[PBEsol] cubic Hf1 Ir1 Rh1 Sc1 in No. 216: formation energy per atom = -0.96 eV/atom
[PBEsol] tetragonal Al2 Ca1 Zn2 in No. 139: formation energy per atom = -0.30 eV/atom
[PBEsol] orthorhombic Ga1 Se2 Tl1 in No. 31: formation energy per atom = -0.33 eV/atom
[PBEsol] triclinic Al1 Ga2 In1 O6 in No. 1: formation energy per atom = -2.09 eV/atom
[MACE-MPA-0 (machine-learned potential)] Ag2CuIn in Pmm2 (remark: doubtful: it relaxed to a cell whose proportions differ from the given one's by over 8%): formation energy per atom = 0.03 eV/atom
[PBEsol] rhombohedral Ge1 O6 Sc2 Zn1 in No. 148: formation energy per atom = -2.54 eV/atom
[r2SCAN] tetragonal Al1 Ga2 In1 Sb4 in No. 82: formation energy per atom = -0.23 eV/atom
[SevenNet-l3i5 (machine-learned potential)] K2H6GeO6 in R-3: formation energy per atom = -1.33 eV/atom
[rev-vdW-DF2] monoclinic Ge3 Si1 Ti1 W1 in No. 8 (remark: doubtful: it includes the strain energy of another functional's geometry): formation energy per atom = -0.19 eV/atom
[r2SCAN+D3(BJ)-ATM] tetragonal In2 Lu3 Sc1 Zn2 in No. 107: formation energy per atom = -0.47 eV/atom
[MACE-MPA-0 (machine-learned potential)] orthorhombic Mg1 O4 Sr3 in No. 65: formation energy per atom = -2.68 eV/atom
[LDA] MgO2 in Cmcm: formation energy per atom = -1.84 eV/atom [measured: MgO2 (Pa-3): formation enthalpy -148.9 kcal/mol (298 K)]
[PET-OMat-S (machine-learned potential)] monoclinic Hg1 Li2 Se3 Si1 Te1 in No. 8: formation energy per atom = -0.66 eV/atom
[WC] Au2Ni3AgIn2 in C222 (remark: doubtful: it includes the strain energy of another functional's geometry): formation energy per atom = -0.04 eV/atom
[WC] rhombohedral As1 Li2 Rb1 in No. 160: formation energy per atom = -0.61 eV/atom
[TM] rhombohedral Al1 As1 B3 Sb3 in No. 160: formation energy per atom = 0.38 eV/atom
[MS2] orthorhombic O3 Rb1 Ta1 in No. 65 (remark: doubtful: it includes the strain energy of another functional's geometry): formation energy per atom = -2.69 eV/atom
[SevenNet-0 (machine-learned potential)] LiHf4InC2 in P-6m2: formation energy per atom = -0.61 eV/atom
[r2SCAN+D3(BJ)] Ca2PbBr6 in C2/m: formation energy per atom = -2.08 eV/atom
[SevenNet-l3i5 (machine-learned potential)] tetragonal I1 O4 Sc2 Tm1 in No. 123: formation energy per atom = -3.11 eV/atom
[MACE-MPA-0 (machine-learned potential)] rhombohedral Au3 Ge1 Sr2 in No. 166: formation energy per atom = -0.54 eV/atom
[SevenNet-0+D3(BJ) (machine-learned potential)] AgSe2O5 in C2/c: formation energy per atom = -0.63 eV/atom
[PET-OMAD-S (machine-learned potential)] trigonal Al3 Ti2 W1 in No. 164: formation energy per atom = -0.22 eV/atom
[PBEsol] hexagonal As1 C1 Ti2 in No. 194: formation energy per atom = -0.99 eV/atom
[PET-OMat-S (machine-learned potential)] cubic As4 Pb3 in No. 215: formation energy per atom = 0.21 eV/atom
[LDA] trigonal Cs2 I3 Rb1 in No. 164: formation energy per atom = -2.00 eV/atom
[PBEsol] hexagonal Ir3 V1 in No. 194: formation energy per atom = -0.51 eV/atom
[HSE06+D3(BJ)] triclinic Al1 Br2 Cl1 in No. 1: formation energy per atom = -1.54 eV/atom
[BEEF-vdW] tetragonal Ba2 N1 Pt1 Zn1 in No. 123: formation energy per atom = -0.46 eV/atom
[MACE-MPA-0 (machine-learned potential)] orthorhombic Ga2 Mn6 Si3 Sn1 in No. 65: formation energy per atom = -0.16 eV/atom
[r2SCAN] hexagonal Pb2 Se6 Sn1 Ta3 in No. 189: formation energy per atom = -0.73 eV/atom
[MACE-MPA-0 (machine-learned potential)] SrAg2Zn in R3m: formation energy per atom = -0.21 eV/atom